Simulation summary

| Compound | System | Method | Nearest-neighbor O-Ru distance (shortest) [Å] | Oxygen solute charge by Bader partitioning [e] | V_Voronoi(O solute) [Å³] |
|---|---|---|---|---|---|
| interstitial O at the asymmetric 53° grain boundary (12 -10 -2 3)/(-4 -6 10 13) in hcp Ru | site ranked 100 of 161 from the most stable by a learned potential, 0.77 solute atoms per nm² | r²SCAN | 1.91 | -0.99 | 10.5 |